## ZrHfO$_4$ (I$\bar{4}$m2)
MACE-MPA-0+D3(BJ) (machine-learned potential) results
E$_{form}$: -3.64 eV per atom